First-principles data

r2SCAN run on B for Si in plane 4 (site 2, with 4 Si as neighbours) at a contact of amorphous Ti0.50Si0.50 on Si, sample 26 finished: volume added by the dopant = -12.6 Å³, energy left once the dopant is taken out = 0.0018 eV, volume change left once the dopant is taken out, in size = 0.016 Å³
r2SCAN run on Cu Σ5(310) GB with a vacancy at its large-volume site finished: excess volume = 0.916 Å, specific resistance = 0.36 fΩ m²
the mean of r2SCAN and BEEF-vdW run on +3%-strained rhenium (0001) surface with adsorbed O atoms finished: O adsorption energy from 1/2 to 1 ML = -3.12 eV, energy of swapping the top two layers under oxygen = 0.00 eV/atom
r2SCAN run on sample 3 of the contact of amorphous Ti₀.₃₃Si₀.₆₇ on silicon with Si replaced by P at plane 3, site 1 (4 Si neighbours) finished: volume added by the dopant = -2.24 Å³, energy left once the dopant is taken out = 0.00054 eV, volume change left once the dopant is taken out, in size = 0.25 Å³
HSE06 (CP2K, on relaxed structures, arrangements: 3, mesh: 1, test path: True) run on boron diffusing along the Si²⁺–O–Si⁴⁺ bridge (across site 21, ∠Si–O–Si = 150°) in Si(001)/SiO₂ interface model B finished: migration barrier = 0.56 eV
r2SCAN (VASP) run on O/Co(0001) system after a total O₂ exposure of 10 L at T = 300 K finished: adsorption energy of the last O atoms = -2.75 eV, mean O adsorption energy = -2.77 eV
r2SCAN (CP2K, on a learned potential's structure) run on calcium diffusion step along an O-Si⁴⁺-O unit in +2.0%-strained amorphous SiO₂ (structure A, around site 103, 146° and 131° Si-O-Si bridges) finished: formation energy relative to the atom in crystalline Si = -1.95 eV
r2SCAN (VASP, on a learned potential's structure, cutoff ev: 450, mesh ang: 32, semicore: True) run on a Σ7(123) grain boundary in Mo, second form, with C for its tight atom finished: segregation energy per defect = -2.92 eV
kinetic Monte Carlo on BEEF-vdW (VASP, runs: 64) run on oxygen left on a one-atom-thick rhodium overlayer on the (111) face of platinum by an exposure of 1.34 L to O₂ at 350 K finished: oxygen coverage = 0.29 ML
BEEF-vdW (Quantum ESPRESSO, free layers: 2, k points: 12, layers: 4) run on oxygen on a monolayer of Ir on Pd(111) at -3% strain finished: O adsorption energy at 1/4 ML = -1.96 eV, O adsorption energy from 1/4 to 1/2 ML = -1.46 eV
r2SCAN run on Σ13(510) grain boundary in Cu with C at interstitial site 1, O at the roomy substitutional site and a vacancy at the tight site finished: segregation energy per defect = -0.82 eV, excess volume = 1.05 Å, specific resistance = 0.485 fΩ m²
r2SCAN run on In_Si at the a-Ti₀.₅₀(Si,Ge)0.50/Si₀.₅Ge₀.₅ contact (sample 3, plane 2, site 2, neighbours: 2 Ge, 2 Si) finished: volume added by the dopant = -1.81 Å³, energy left once the dopant is taken out = 0.0013 eV, volume change left once the dopant is taken out, in size = 0.39 Å³
HSE06 (our DFT code, on a learned potential's structure, mesh ang: 24) run on a Σ7(123) grain boundary in Rh with O in hole 2 finished: segregation energy per defect = -0.48 eV
HSE06+SOC run on P_Ge on the film side of the a-Ti₀.₅₀(Si,Ge)0.50/Si₀.₅Ge₀.₅ contact (wide sample 3, site 20, neighbors: 7 Ti + 1 Si) finished: segregation energy from the bulk = -1.42 eV, shift of the electron barrier = 0.029 eV
the mean of r2SCAN and BEEF-vdW run on oxygen on a monolayer of Tc on Ir(111) at +4% strain finished: O adsorption energy at 1/4 ML = -3.99 eV, O adsorption energy from 1/4 to 1/2 ML = -3.63 eV, O adsorption energy from 1/2 to 1 ML = -3.16 eV, change in work function at 1/4 ML = 0.01 eV, upright O vibration at 1/4 ML = 465 cm⁻¹, energy of swapping the top two layers under oxygen = 0.38 eV/atom
r2SCAN (VASP, unrelaxed, k points: 4, spin orbit: False) run on sample 3 of the contact of amorphous Ni₀.₅₀Si₀.₅₀ on silicon with Si replaced by Sb at plane 3, site 1 (4 Si neighbours) finished: segregation energy from the bulk = -0.52 eV, shift of the electron barrier = -0.890 eV